First-principles data

At the DFT-PBEsol level, intermetallic Lu5Ir2 (C2/c, no. 15) (r2SCAN-relaxed structure, b < c < a) shows an average Fermi velocity of 2.17 ×10⁵ m/s.
At the DFT-r2SCAN level, ZrGa (I41/amd) (r2SCAN structure) shows an average Fermi velocity of 4.24 ×10⁵ m/s.
According to DFT-PBEsol, intermetallic SrCu2Ga (R-3m, no. 166) (at the r2SCAN equilibrium geometry) has an average Fermi velocity of 8.29 ×10⁵ m/s.
At the r²SCAN with spin–orbit coupling level, lanthanum iridium arsenide (LaIr2As2) (P4/nmm, no. 129) (at the r2SCAN equilibrium geometry) shows an average Fermi velocity of 3.80 ×10⁵ m/s.
At the DFT-HSE06 level, YCu4Al8 (I4/mmm) (r2SCAN structure) shows an average Fermi velocity of 8.33 ×10⁵ m/s.
According to LAK, Zr7As4 (C2/m) (r2SCAN structure, axes b < c < a) has an average Fermi velocity of 2.58 ×10⁵ m/s.
At the DFT-PBEsol level, molybdenum nickel phosphide (MoNiP8) (P-31c, no. 163) (at the r2SCAN equilibrium geometry) shows an average Fermi velocity of 2.84 ×10⁵ m/s.
According to r²SCAN with spin–orbit coupling, tantalum rhodium silicide (TaRhSi) (Pnma, no. 62) (r2SCAN-optimized geometry with lattice parameters b < a < c) has an average Fermi velocity of 2.97 ×10⁵ m/s.